Calculated properties

tetragonal O4 Ta1 V1 (I4_1md) by r2SCAN+U → incompressibility 231 GPa
SrYSc4Ga2Si2S2 (Pmmn) by r²SCAN → energy relative to competing phases 27 meV/atom, total DOS at the Fermi energy 0.46 per eV per atom